Pb₃SSe₂ (C2/c) by CAM-B3LYP => calculated band gap 3.28 eV
Sc₂O₃ (scandia) (P6₃/mmc), on the lattice of In2O3 by MACE-MPA-0 (machine-learned potential) => lowest optical phonon at the zone centre (negative if imaginary) -105.1 cm⁻¹